First-principles data

1. hafnium metal [P6_3/mmc], B bound to a monovacancy, boron with 6 Hf in its first coordination shell: r2SCAN shortest B-Hf distance 2.26 Å, distance of B from the nearest ideal Hf site (an occupied one) 2.18 Å, distance of B from the nearest vacated Hf site 3.8 Å